DFT results

PBEsol predicts that Al5 As1 Bi2 P2 (space group I4̄m2) has a lowest optical phonon at the zone centre (negative if imaginary) of 29.64 cm⁻¹.